Simulation summary

* amorphous HfO2 with 6.7 OH per nm², (cyclopentadienyl)tris(dimethylamido)hafnium adsorbed on a full inhibitor layer of 1-octanethiol (bound by OctSH + OH* → C8H17S* + H2O; 4.2 per nm²), 1.19 nm² cell: transition-state theory on HSE06-D3(BJ)//r2SCAN+rVV10 (remark: not checked against measurements; one patch of a glass that a learned potential made; with estimated vibrations) log10 k_des (k_des in s⁻¹) for desorption of the intact molecule at 150 °C 12.5
* a-SiO2 (4.1 OH/nm²), reaction O-H* + RuCpEt(CO)2 → O-RuEt(CO)2* + CpH (RuCpEt(CO)2 = dicarbonyl(cyclopentadienyl)(ethyl)ruthenium) at a full inhibitor layer of bis(dimethylamino)dimethylsilane (bound by SiMe2(NMe2)2 + H* → SiC4H12N* + C2H7N; 2.1 per nm²), 1.45 nm² of surface per supercell: ωB97M-V//r2SCAN+rVV10 (remark: not checked against measurements; one patch of a glass that a learned potential made; the separated products may be too high; the slab has a lower form) E(separated products) − E(separated reactants) 0.78 eV
* clean ruthenium (0001) surface, H2 adsorbed on a full inhibitor layer of CF3COOH (bound by CF3COOH → C2O2F3* + ½ H2; 6.3 per nm²), 1.57 nm² of surface per supercell: RPBE//r2SCAN+rVV10 (remark: r2SCAN+rVV10 missed its lab check on layers' densities and losses) molecular E_ads, negative for exothermic adsorption 0.00 eV
* clean (100)-oriented TiN surface, reaction [C4H9S]* + Ru(acac)2(CO)2 → [C4H9S]Ru(acac)2(CO)* + CO (Ru(acac)2(CO)2 = bis(acetylacetonato)dicarbonylruthenium) at a full inhibitor layer of butanethiol (bound by BuSH → C4H9S* + ½ H2; 5.6 per nm²), 1.78 nm² supercell, gas pressure 10 Pa: transition-state theory on r2SCAN+rVV10 (remark: not checked against measurements; from a constrained structure, not a true saddle; the reference layer relaxed to a lower form; with estimated vibrations) log10 of the prefactor of the reaction from the adsorbed state in s⁻¹ at 250 °C 9.7, log k (base 10, k in s⁻¹) for the surface reaction from the adsorbed state at 250 °C -51.2
* clean tungsten (110) surface, reaction C3H7O* + H2O → iPrOH + OH* at a full inhibitor layer of isopropanol (bound by iPrOH → C3H7O* + ½ H2; 4.0 per nm²), 1.48 nm² supercell, gas pressure 10 Pa: transition-state theory on optB88-vdW//r2SCAN+rVV10 (remark: r2SCAN+rVV10 missed its lab check on layers' densities and losses; the top comes before the co-reactant splits) base-10 logarithm of the reverse rate coefficient in s⁻¹ at 250 °C 11.1, log10 of the reaction probability per impingement at T = 250 °C -5.0